Formula & Symmetry & System & Functional & Remark & Result \\
\hline
cubic TiAl$_3$ & - & - & OFR2 & - & average DOS within approximately ±0.2 eV of the Fermi level 0.575 states/eV per atom; mean magnitude of the group velocity on the Fermi surface 5.212 10⁵ m/s \\
HfZrN$_2$ & P$\bar{6}$m2 & $\mathrm{V_{Hf}}^{×}$, 48-atom cell & DFT-r2SCAN & - & average outward displacement of the defect's nearest neighbors 0.102 angstrom; maximum host-atom displacement 0.105 angstrom \\
PbZnSe$_2$ & P6$_3$mc & $\mathrm{Ga_{Pb}}$, 1 in 8 & r2SCAN+rVV10 & - & M$_{tot}$ per cell 0.999 μ_B; max. atomic spin moment m$_s$ 0.281 μ_B \\
Be$_{13}$AsTe$_{12}$ & P1 & close pair & MS-B86bl & doubtful: it includes the strain energy of another functional's geometry & energy of the pair relative to the two isolated defects 0.053 eV \\
TaMo & P4/nmm & (1 0 0) surface, 4.8 Å film & r2SCAN+SOC & doubtful: it includes the strain energy of another functional's geometry & surface energy σ 3.44 J m-2 \\
Zr$_2$Pt$_3$Si$_4$ & P2$_1$/c & $\mathrm{Si_{Pt}}^{×}$ (7-fold site), 36-atom cell, from the pure elements & SevenNet-l3i5 (machine-learned potential) & - & energy of formation 2.14 eV \\
ZrTiSb$_2$ & P2$_1$ & - & DFT-HSE06 & - & average DOS within approximately ±0.2 eV of the Fermi level 0.373 states/eV per atom \\
Cd$_3$Zn$_2$S$_3$Te$_2$ & Cm & $\mathrm{Hg_{Cd}}$ (site 2 of 3), 1 in 9 & DFT-r2SCAN & - & substitution energy 1.08 eV \\
MgPb$_3$S$_3$Se & Cm & (0 1 0) surface, 10.2 Å film & DFT-r2SCAN & - & ionization potential 4.85 eV \\
BiSF & - & O substituting for S in a sheet, 8.33% O & DFT-HSE06 & doubtful & EA 4.86 eV \\
CsFeGaF$_6$ & P312 & (11$\bar{2}$0) surface, 10.8 Å film & DFT-PBEsol & - & max. atomic spin moment m$_s$ 3.494 μ_B \\
Nb$_3$Ru$_4$Cu & I4/mmm & (1 0 0) surface, 8.8 Å film & DFT-r2SCAN & - & average nearest-neighbor distance ⟨d$_{NN}$⟩ 2.565 angstrom; distance between the top and bottom atomic planes of the slab 6.814 angstrom; min. internuclear distance 2.476 angstrom \\
Ba$_2$CaRuO$_6$ & Fm$\bar{3}$m & - & DFT-HSE06 & not the ground state & spin polarisation near the Fermi level 100 %; max. atomic spin moment m$_s$ 1.309 μ_B \\
layered LiNbO$_2$ & - & $\mathrm{Ca_{Li}}$, 1 in 8 & DFT-HSE06 & doubtful: it includes the strain energy of another functional's geometry & substitution energy 2.07 eV \\
Hf$_2$NiC & Cmcm & (0 0 1) surface, 5.1 Å film & BLYP & doubtful: it includes the strain energy of another functional's geometry & surface energy σ 2.25 J m-2 \\
Pd$_{13}$Te$_3$ & Fd$\bar{3}$m & - & DFT-HSE06 & - & enthalpy of formation -0.41 eV/atom \\
Y3CoTe & P21/m & (110) surface, 10.4 Å film & DFT-r2SCAN & - & work function Φ 3.14 eV \\
SrBe$_2$N$_2$ & I4/mcm & (1 0 0) surface, 8.4 Å film & HSE12 & - & ionization potential 5.23 eV \\
beta-Ga2O3 & C2/m & Zr substituting for Ga (4-fold site), 1 in 12 & DFT-PBEsol & - & substitution energy -1.65 eV \\
NaLi$_3$Au$_4$Br$_8$ & R$\bar{3}$m & - & DFT-HSE06 & - & calculated band gap 3.89 eV \\
BSe & Fmm2 & sheet, 3 layers & rVV10 & - & ionization potential 5.39 eV \\
Ca2Pd6Sb3 & P31m & - & DFT-HSE06 & - & average DOS within approximately ±0.4 eV of the Fermi level 0.242 states/eV per atom \\
HfTa3C3 & R3m & Nb substituting for Ta (site 3 of 3), 1 in 12 & r2SCAN+SOC & doubtful: it includes the strain energy of another functional's geometry & substitution energy 0.10 eV \\
YScIn$_2$N$_4$ & C2/m & $\mathrm{Sc_{In}}^{×}$ (site 2 of 2), 32-atom cell, from the pure elements & DFT-HSE06 & doubtful: it includes the strain energy of another functional's geometry & energy of formation -4.47 eV \\
TiNiAl$_5$ & Cm & - & DFT-r2SCAN & - & lattice parameter a 4.929 angstrom; lattice parameter b 2.845 angstrom; unit cell dimension c 15.18 angstrom; density 3.789 g/cm³; average nearest-neighbor distance ⟨d$_{NN}$⟩ 2.653 angstrom; mean nearest-neighbour (NN) distance of nickel for a coordination number of 6 2.456 angstrom \\
Sc2VNi9 & P4/mmm & W substituting for V, 1 in 4 & DFT-PBEsol & - & average DOS within approximately ±0.4 eV of the Fermi level 0.634 states/eV per atom \\
2H-YCuO2 & P63/mmc & Ta substituting for Y, 25% Ta & DFT-r2SCAN & - & M$_{tot}$ per cell 0.000 μ_B; max. atomic spin moment m$_s$ 0.000 μ_B \\
Zr4Ru & I4/m & (110) surface, 11.0 Å film & DFT-PBEsol & - & average DOS within approximately ±0.2 eV of the Fermi level 1.002 states/eV per atom \\
Sr$_2$BiF$_2$ & I4/mmm & (1 0 1) surface, 7.8 Å film & SOGGA & doubtful & work function Φ 2.14 eV \\
TaVGe & Pnma & - & DFT-PBEsol & - & average DOS within approximately ±0.4 eV of the Fermi level 0.472 states/eV per atom; Voigt–Reuss–Hill shear modulus 107.1 GPa; aggregate Young's modulus Y (VRH) 274.6 GPa; VRH Poisson's ratio 0.282 \\
Co$_3$PtNi$_3$ & P6$_3$/m & (0001) surface, 10.2 Å film & r2SCAN+rVV10 & - & magnetic moment 1.21 μB/atom \\
Zr$_5$AlSb$_3$ & P6$_3$/mcm & $\mathrm{Zr_{Al}}^{×}$, 36-atom cell & DFT-PBEsol & - & average DOS within approximately ±0.4 eV of the Fermi level 0.563 states/eV per atom \\